Simulation summary

| crystal | space group | system | method | density of states effective mass for electrons mde with the HSE06 hybrid functional [m₀] |
|---|---|---|---|---|
| Pb3TiO5 | P21 | carriers: electrons | HSE06 with spin-orbit coupling where it matters, at 300 K | 2.67 |
| Ca3Ge2P4 | P21/c | - | HSE06 with spin-orbit coupling where it matters, at 300 K | 1.25 |
| PbGa2O4 | Ama2 | - | HSE06 with spin-orbit coupling where it matters, at 300 K | 2.03 |